BaAu2GeS4 [I222, orthorhombic] / r2SCAN+rVV10 / isochoric specific heat at 298 K: 0.250 J/(g K)
Tl2PaI2Cl4 [C2/m, monoclinic] / r2SCAN+rVV10 / isochoric specific heat at 298 K: 0.210 J/(g K)
Na3Mn2SbO6 [C2/m, monoclinic], temperature: 600 K / r2SCAN+U / cubic forces at classical thermal displacements percent of harmonic: 25 / four phonon percent of heat carrying phonons scattering: 15 / tunnelling percent of conductivity: 18
Sb2Te3 [P-3m1], holes / r2SCAN + spin-orbit coupling (remark: The undoped crystal's own electrons and holes change the coefficient by 10 μV/K or more up to 10¹⁸ per cm³ at 300 K, up to 10¹⁹ at 600 K and up to 10²⁰ at 900 K, and the second set's often at heavier doping and lower temperature too. Those values hang on the gap, and on giving electrons and holes the same relaxation time. r2SCAN usually makes a gap too narrow. HSE06 gives these bands a gap of 0.16 eV) / Seebeck coefficient at 300 K (doping 1e+18 per cm³): 123 μV/K / Seebeck coefficient at 300 K (doping 1e+19 per cm³): 116 μV/K / Seebeck coefficient at 300 K (doping 1e+20 per cm³): 105 μV/K / Seebeck coefficient at 300 K (doping 1e+21 per cm³): 52 μV/K
Sr2Sb2O2Se3 [C2/m, monoclinic], hole carriers / r2SCAN + spin-orbit coupling (remark: The undoped crystal's own electrons and holes change the coefficient by 10 μV/K or more up to 10¹⁸ per cm³ at 900 K, and the second set's often at heavier doping and lower temperature too. Those values hang on the gap, and on giving electrons and holes the same relaxation time. r2SCAN usually makes a gap too narrow. HSE06 gives these bands a gap of 1.12 eV) / highest power factor over relaxation time (300 K): 7.3 ×10¹⁰ W/(m K² s) / highest power factor over relaxation time (600 K): 25 ×10¹⁰ W/(m K² s) / highest power factor over relaxation time (900 K): 45 ×10¹⁰ W/(m K² s)
AgAuTeSe3 [P21/m, monoclinic], negative charge carriers (e⁻) / r2SCAN + spin-orbit coupling (remark: The undoped crystal's own electrons and holes change the coefficient by 10 μV/K or more up to 10¹⁹ per cm³ at 300 K, up to 10²⁰ at 600 K and up to 10²⁰ at 900 K, and the second set's often at heavier doping and lower temperature too. Those values, of which some even have their sign reversed, hang on the overlap, and on giving electrons and holes the same relaxation time. r2SCAN can close a real gap. HSE06 gives these bands a gap of 0.28 eV) / highest power factor over relaxation time (300 K): 8.7 ×10¹⁰ W/(m K² s) / highest power factor over relaxation time (600 K): 25 ×10¹⁰ W/(m K² s) / highest power factor over relaxation time (900 K): 38 ×10¹⁰ W/(m K² s)
NbOF3 [Cmcm, orthorhombic], hole carriers / HSE06 + spin-orbit coupling / Seebeck coefficient at 600 K (doping 1e+18 per cm³): 730 μV/K / Seebeck coefficient at 600 K (doping 1e+19 per cm³): 531 μV/K / Seebeck coefficient at 600 K (doping 1e+20 per cm³): 334 μV/K / Seebeck coefficient at 600 K (doping 1e+21 per cm³): 145 μV/K
MgNiW2O8 [P1] / r2SCAN+U / highest phonon frequency: 984 cm-1 / highest longitudinal phonon frequency at gamma: 984 cm-1 / mean phonon frequency: 403 cm-1 / Debye temperature of the mean phonon frequency: 773 K / widest phonon gap: 38 cm-1 / zero point energy: 75.0 meV/atom